Calculated properties

vulcanite (CuTe), freestanding sheet, 1 ML by PBEsol+D3(BJ) -> work function φ 4.39 eV
K2NiF4-type Ba₂RuO₄ in I4/mmm, (001) surface plane, 6.7 Å thick by PBE -> work function φ 1.84 eV
rocksalt ZrC in Fm3̄m, (001) surface plane, 4.7 Å thick by PBE (remark: doubtful) -> work function φ 2.97 eV [experimental value: ZrC (Fm-3m): work function 3.8 eV]
Cu3 Ni2 in C2/m, (100) surface plane, 3.6 Å thick by PBEsol -> work function φ 4.82 eV
cubic SbNa₃, (110) surface plane, 8.0 Å thick by AM05 -> work function φ 3.03 eV
Ge1 Ir1 Pd1 in P4/nmm, (100) surface plane, 3.9 Å thick by PBE -> work function φ 4.95 eV
naquite (FeSi), (001) surface plane, 4.4 Å thick by r2SCAN (remark: doubtful) -> work function φ 4.58 eV
Hf2 N3 Ti1 in I4/mmm, (110) surface plane, 8.9 Å thick by PBE -> work function φ 2.25 eV
Bi, (112̄0)-oriented slab, ~9 Å thick, outermost Bi replaced by Sn by PBEsol -> work function φ 4.23 eV
Al7 Cu1 in R3̄m, (112̄0) surface plane, 7.1 Å thick by LDA -> work function φ 3.97 eV
Ca2CuO3 in Immm, (001) surface, 12.0 Å film by LDA -> work function φ 2.73 eV
Al2 Os1 Rh1 in Fm3̄m, (110) surface plane, 8.4 Å thick by r²SCAN+SOC -> work function φ 4.86 eV
Fe1 Pd1 in R3̄m, (101̄0) surface plane, 5.5 Å thick by PBE -> work function φ 4.45 eV
3R-MoSSe in R3m, sheet, 4 layers by LDA (remark: doubtful) -> work function φ 3.84 eV
In1 Mo3 Se3 in P6₃/m, (101̄0) surface plane, 15.2 Å thick by HSE06 (remark: doubtful) -> work function φ 4.09 eV
ordered Ta₀.₂₅Nb₀.₇₅S₂ in Cmmm, (100) surface plane, 4.2 Å thick by PBEsol -> work function φ 5.40 eV
Br2 Ni1 O2 Ti1 in Pmm2, freestanding sheet, number of layers: 2 by LDA+U (remark: doubtful) -> work function φ 6.55 eV
C4 Ti3 W1 in R3̄m, (112̄0) surface plane, 7.6 Å thick by PBE -> work function φ 3.70 eV
Cl1 F1 Ti1 in P6₃/mmc, (112̄0) surface plane, 4.0 Å thick by LDA -> work function φ 4.42 eV
C3 Nb1 Ta2 in P3̄m1, (101̄0) surface plane, 5.5 Å thick by PBE -> work function φ 4.28 eV
Nb1 O4 Ti1 in I4̄m2, (100) surface plane, 7.8 Å thick by PBEsol -> work function φ 3.84 eV
CoSn2 in I4/mcm, (101) surface, 8.2 Å film by LDA -> work function φ 4.56 eV
Al5N3As2 in I-4m2, (100) surface, 5.3 Å film by PBE -> work function φ 4.13 eV
Co3 Fe1 in Pm3̄m, (111) surface plane, 8.0 Å thick by vdW-DF-cx -> work function φ 4.93 eV
delafossite CuRhO2 in R-3m, (10-10) surface, 5.4 Å film by PBEsol -> work function φ 5.06 eV
Ta2WMo2 in Fmmm, (010) surface, 9.1 Å film by PBEsol -> work function φ 4.78 eV
Cu in Fm3̄m, (111) surface plane, 4.1 Å thick by LDA -> work function φ 5.11 eV [experimental value: work function 4.94 eV (fcc, single crystal, (111) face, photoemission)]
InAu2Bi in P-6m2, (11-20) surface, 4.4 Å film by r2SCAN -> work function φ 4.24 eV
Ge2 Si2 Ta1 W1 in Amm2, (010) surface plane, 7.0 Å thick by LDA -> work function φ 4.59 eV
In3 Ni2 in P3̄m1, (0001) surface plane, 15.8 Å thick by PBEsol -> work function φ 4.28 eV
Ge1 Si1 Ti1 in C2/c, (001) surface plane, 10.9 Å thick by r2SCAN -> work function φ 3.87 eV
C1 Hf1 Mo1 N1 in P3m1, (112̄0) surface plane, 5.9 Å thick by PBEsol -> work function φ 3.97 eV